First-principles data

reaction Ta((CH3)3CN)(N(CH3)2)3* → Ta((CH3)3CN)(N(CH3)2)2* + N(CH3)2* on Si-terminated TaSi2(10-12) | r2SCAN+rVV10//rev-vdW-DF2 (remark: this method puts whole depositions too far uphill) | reaction energy (each species adsorbed separately): -1.75 eV
2×1-reconstructed clean Si(001) surface at −3.0% biaxial in-plane strain, reaction Sn (second layer) + Si (top layer) → Sn (top layer) + Si (second layer) (direct exchange between the top two layers; the two bonded atoms swap places directly, with no adatom or vacancy to help), 2.22 nm² cell | RPBE//r2SCAN+rVV10 (remark: not checked against measurements) | reaction energy: -0.89 eV
NH<sub>3</sub>* + O* -> NH<sub>2</sub>* + OH* step on the Si-terminated NiSi<sub>2</sub>(111) slab | rev-vdW-DF2 (remark: not checked against measurements) | reaction energy (each species adsorbed separately): -1.05 eV
the reaction CN* → C* + N* on Mo(111) | optB88-vdW//rev-vdW-DF2 (remark: not checked against measurements) | reaction energy (each species adsorbed separately): -0.20 eV
formation of Mo(NH<sub>2</sub>)Cl<sub>4</sub>* and H* from Mo(NH<sub>3</sub>)Cl<sub>4</sub>* on the Mo/N-terminated β-Mo<sub>2</sub>N(001) slab | rev-vdW-DF2 (remark: this method puts whole depositions too far uphill) | reaction energy (each species adsorbed separately): -0.18 eV
the reaction SiO* → O* + Si* on Ru(0001) | r2SCAN+rVV10//rev-vdW-DF2 (remark: not checked against measurements) | reaction energy (each species adsorbed separately): -0.49 eV
reaction of adsorbed Mo(OH) with adsorbed H to give adsorbed Mo and adsorbed H<sub>2</sub>O on the Si-terminated (112) surface of tetragonal MoSi<sub>2</sub> | r2SCAN+rVV10//rev-vdW-DF2 (remark: this method puts whole depositions too far uphill) | reaction energy (each species adsorbed separately): 1.67 eV
the reaction SiF3CH3* → CH3* + SiF3* on Ni/Si-terminated NiSi(111) | RPBE//rev-vdW-DF2 (remark: not checked against measurements) | reaction energy (each species adsorbed separately): -0.78 eV
OH-terminated amorphous SiO<sub>2</sub> (4.1 OH nm⁻²), reaction O-H* + Mo(cht)(CO)3 → O-Mo(CO)3(cht·H)* (Mo(cht)(CO)3 = tricarbonyl(cycloheptatriene)molybdenum) at a full inhibitor layer of (dimethylamino)trimethylsilane (bound by SiMe3(NMe2) + H* → SiC3H9* + C2H7N; 2.8 per nm²), less one molecule per cell,, 1.45 nm² cell | rev-vdW-DF2//r2SCAN+rVV10 (remark: not checked against measurements; one patch of a glass that a learned potential made; the slab has a lower form) | reaction energy (from the separated reactants to the adsorbed products): 0.03 eV
reaction AlH(acac)* → Al(acac)* + H* on Al/Rh-terminated RhAl(110), acac: acetylacetonate | r2SCAN+rVV10//rev-vdW-DF2 (remark: this method puts whole depositions too far uphill) | reaction energy (each species adsorbed separately): 0.00 eV
amorphous TiO2 with 4.1 OH per nm², reaction Ru(tmm)(CO)3 → Ru(tmm)(CO)2* + CO (Ru(tmm)(CO)3 = tricarbonyl(trimethylenemethane)ruthenium) at a full inhibitor layer of pyridine (bound by pyridine + H* → C5H6N*; 1.4 per nm²), 1.46 nm² cell | HSE06-D3(BJ)//r2SCAN+rVV10 (remark: not checked against measurements; one patch of a glass that a learned potential made; the reference layer relaxed to a lower form) | reaction energy (from the separated reactants to the adsorbed products): 0.24 eV
splitting of chemisorbed SiBr<sub>2</sub>Cl into adsorbed SiBrCl and a bromine adatom on Si-terminated C54-type TiSi<sub>2</sub>(111) | RPBE//rev-vdW-DF2 (remark: not checked against measurements) | reaction energy (each species adsorbed separately): -0.06 eV